1. ZnKSb [P63/mmc]: r2SCAN calculated minimum direct band gap 1.018 eV